Calculated properties

1. SrCdOS (space group P63mc): r2SCAN meta-GGA nearest-neighbour bond length d(Cd–O) 2.12 Å, nearest-neighbour bond length d(Sr–O) 2.45 Å, nearest-neighbour bond length d(Cd–S) 2.57 Å
2. La5Y3Se8 (space group R-3m): r2SCAN+rVV10 nearest-neighbour bond length d(Y–Se) 2.90 Å, nearest-neighbour bond length d(La–Se) 2.98 Å
3. Na2Li2NiTeO6 (space group C2): r2SCAN+U nearest-neighbour bond length d(Te–O) 1.94 Å, nearest-neighbour bond length d(Li–O) 1.98 Å, nearest-neighbour bond length d(Ni–O) 2.07 Å, nearest-neighbour bond length d(Na–O) 2.26 Å
4. LaNi4Bi12 (space group Im-3): r2SCAN+rVV10 nearest-neighbour bond length d(Ni–Bi) 2.66 Å, nearest-neighbour bond length d(La–Bi) 3.55 Å
5. SrB2S3O13 (space group Pnma): r2SCAN meta-GGA nearest-neighbour bond length d(B–O) 1.41 Å, nearest-neighbour bond length d(S–O) 1.43 Å, nearest-neighbour bond length d(Sr–O) 2.54 Å
6. MgZrSb2 (space group P-3m1): r2SCAN+rVV10 nearest-neighbour bond length d(Mg–Sb) 2.94 Å, nearest-neighbour bond length d(Zr–Sb) 2.94 Å
7. Sc4CS (space group C2/m): r2SCAN meta-GGA nearest-neighbour bond length d(Sc–C) 2.28 Å, nearest-neighbour bond length d(Sc–S) 2.51 Å
8. MnRh2Al8 (space group Immm): r2SCAN meta-GGA nearest-neighbour bond length d(Mn–Al) 2.58 Å, nearest-neighbour bond length d(Rh–Al) 2.59 Å
9. Sc12Cu6Sn (space group Im-3): r2SCAN meta-GGA closest Cu–Cu contact distance 2.36 Å, nearest-neighbour bond length d(Sc–Cu) 2.50 Å, nearest-neighbour bond length d(Sc–Sn) 3.21 Å
10. RhPt2Au (space group R-3m): r2SCAN meta-GGA nearest-neighbour bond length d(Rh–Pt) 2.73 Å, closest Au–Au contact distance 2.79 Å
11. K2Cu2UTe4 (space group C2/m): r2SCAN+rVV10 nearest-neighbour bond length d(Cu–Te) 2.62 Å, nearest-neighbour bond length d(U–Te) 3.05 Å, nearest-neighbour bond length d(K–Te) 3.47 Å
12. Sc4Au5In (space group P4/mmm): r2SCAN meta-GGA nearest-neighbour bond length d(Sc–Au) 2.83 Å, nearest-neighbour bond length d(Au–In) 3.04 Å
13. Ca2AuO2Cl (space group R-3m): r2SCAN meta-GGA nearest-neighbour bond length d(Au–O) 2.01 Å, nearest-neighbour bond length d(Ca–O) 2.24 Å, nearest-neighbour bond length d(Ca–Cl) 2.98 Å
14. La5PdBi2 (space group Pnma): r2SCAN+rVV10 nearest-neighbour bond length d(La–Pd) 2.92 Å, nearest-neighbour bond length d(La–Bi) 3.34 Å
15. Pt2Zn2Ga (space group P-3m1): r2SCAN meta-GGA nearest-neighbour bond length d(Pt–Zn) 2.52 Å, nearest-neighbour bond length d(Pt–Ga) 2.56 Å
16. L12 Pd3Pt: r2SCAN meta-GGA closest Pd–Pd contact distance 2.77 Å, nearest-neighbour bond length d(Pd–Pt) 2.77 Å
17. ZnMnWO6 (space group P42nm): r2SCAN+U nearest-neighbour bond length d(Mn–O) 1.89 Å, nearest-neighbour bond length d(W–O) 1.89 Å, nearest-neighbour bond length d(Zn–O) 2.04 Å
18. Li2CuPtO4 (space group P2/m): r2SCAN+U nearest-neighbour bond length d(Cu–O) 1.98 Å, nearest-neighbour bond length d(Pt–O) 2.03 Å, nearest-neighbour bond length d(Li–O) 2.09 Å
19. KBa2PuO6 (space group P21/c): r2SCAN+U nearest-neighbour bond length d(Pu–O) 1.99 Å, nearest-neighbour bond length d(K–O) 2.61 Å, nearest-neighbour bond length d(Ba–O) 2.65 Å
20. germanium(II) sulfide (space group P3m1): r2SCAN+rVV10 nearest-neighbour bond length d(Ge–S) 2.41 Å
21. Mg2Pt5Si3 (space group Cmc21): r2SCAN meta-GGA nearest-neighbour bond length d(Pt–Si) 2.38 Å, nearest-neighbour bond length d(Mg–Si) 2.70 Å, nearest-neighbour bond length d(Mg–Pt) 2.75 Å
22. C9H3Cl3N4O5 (space group P21): r2SCAN+rVV10 nearest-neighbour bond length d(C–H) 1.08 Å, nearest-neighbour bond length d(O–N) 1.22 Å, nearest-neighbour bond length d(C–N) 1.29 Å, nearest-neighbour bond length d(C–O) 1.33 Å, closest C–C contact distance 1.38 Å, nearest-neighbour bond length d(C–Cl) 1.76 Å
23. Nb6Mo2Ga (space group P-3m1): r2SCAN meta-GGA nearest-neighbour bond length d(Nb–Mo) 2.76 Å, nearest-neighbour bond length d(Nb–Ga) 2.77 Å, closest Nb–Nb contact distance 2.77 Å
24. MnCuSb2 (space group Amm2): r2SCAN meta-GGA nearest-neighbour bond length d(Mn–Cu) 2.65 Å, nearest-neighbour bond length d(Cu–Sb) 2.73 Å
25. Ba5Ga3 (space group I4/mcm): r2SCAN meta-GGA closest Ga–Ga contact distance 2.45 Å, nearest-neighbour bond length d(Ba–Ga) 3.57 Å
26. ordered TiI0.5Cl2.5 (space group Amm2): r2SCAN+U+rVV10 nearest-neighbour bond length d(Ti–Cl) 2.43 Å, nearest-neighbour bond length d(Ti–I) 2.78 Å
27. C17H16Cl2N2 (space group P-1): r2SCAN+rVV10 nearest-neighbour bond length d(C–H) 1.08 Å, nearest-neighbour bond length d(C–N) 1.27 Å, closest C–C contact distance 1.38 Å, nearest-neighbour bond length d(C–Cl) 1.74 Å
28. ScRu3Ga2 (space group P-3m1): r2SCAN meta-GGA nearest-neighbour bond length d(Ru–Ga) 2.59 Å, nearest-neighbour bond length d(Sc–Ru) 2.62 Å
29. YSc12In3 (space group P4/mmm): r2SCAN meta-GGA closest Sc–Sc contact distance 3.17 Å, nearest-neighbour bond length d(Sc–In) 3.20 Å, nearest-neighbour bond length d(Y–Sc) 3.25 Å
30. Dy4Ir7Ge6 (space group Im-3m): r2SCAN meta-GGA nearest-neighbour bond length d(Ir–Ge) 2.57 Å, nearest-neighbour bond length d(Dy–Ir) 2.95 Å
31. Y2Ni4Al5 (space group Fmmm): r2SCAN meta-GGA nearest-neighbour bond length d(Ni–Al) 2.39 Å, nearest-neighbour bond length d(Y–Ni) 2.98 Å
32. HoCoC2 (space group Amm2): r2SCAN meta-GGA closest C–C contact distance 1.38 Å, nearest-neighbour bond length d(Co–C) 1.92 Å, nearest-neighbour bond length d(Ho–C) 2.61 Å